Computed values

orthorhombic FePtNi₂ (Pmm2), -0.75% uniaxial strain along [100] by EAM (force field) -> cell volume per atom 11.7 Å³ per atom